DFT results

Compound	Case	Functional	Remark	Maxwellian electron-impact ionization rate coefficient at Te = 2 eV [m³/s]	Maxwellian electron-impact ionization rate coefficient at Te = 3 eV [m³/s]	Maxwellian electron-impact ionization rate coefficient at Te = 5 eV [m³/s]	Maxwellian electron-impact ionization rate coefficient at Te = 10 eV [m³/s]
gaseous WFCl	name: chlorofluorotungsten	binary-encounter-Bethe (BEB) theory on Hartree-Fock orbitals with an ωB97M-V threshold	not checked against measurements; its ionization threshold is unsure; Hartree-Fock's electronic state may differ from DFT's; a ground state's spin is unsure	3e-16	2.1e-15	1.2e-14	6.1e-14
gaseous InHBr	name: bromohydridoindium	binary-encounter-Bethe (BEB) theory on Hartree-Fock orbitals with an ωB97M-V threshold	not checked against measurements	4.8e-16	3.2e-15	1.7e-14	7.5e-14
gaseous Si(OH)2(OMe)2	name: dihydroxydimethoxysilane	binary-encounter-Bethe (BEB) theory on Hartree-Fock orbitals with an ωB97M-V threshold	not checked against measurements	1.2e-16	1.3e-15	1.1e-14	7.4e-14
gaseous CHF2CF2CH2F	name: 1,1,2,2,3-pentafluoropropane	binary-encounter-Bethe (BEB) theory on Hartree-Fock orbitals with an ωB97M-V threshold	not checked against measurements; its ionization threshold is unsure	2.4e-17	3.5e-16	4.1e-15	3.6e-14
gaseous SiH2(NiPr2)	name: (diisopropylamido)dihydridosilicon	binary-encounter-Bethe (BEB) theory on Hartree-Fock orbitals with an ωB97M-V threshold	not checked against measurements	8.9e-16	5.1e-15	2.9e-14	1.5e-13
gaseous Ru(CO)(PMe3)	name: carbonyl(trimethylphosphine)ruthenium	binary-encounter-Bethe (BEB) theory on Hartree-Fock orbitals with an ωB97M-V threshold	not checked against measurements; Hartree-Fock's electronic state may differ from DFT's; a ground state's spin is unsure	2.1e-15	9.9e-15	4.3e-14	1.8e-13
gaseous OsI	name: osmium monoiodide	binary-encounter-Bethe (BEB) theory on Hartree-Fock orbitals with an ωB97M-V threshold	not checked against measurements; its ionization threshold is unsure; Hartree-Fock's electronic state may differ from DFT's	8.6e-16	5.4e-15	2.7e-14	1.1e-13
gaseous Nb(NH2)4	name: tetraamidoniobium	binary-encounter-Bethe (BEB) theory on Hartree-Fock orbitals with an ωB97M-V threshold	not checked against measurements; Hartree-Fock's electronic state may differ from DFT's	8.5e-16	4.8e-15	2.5e-14	1.1e-13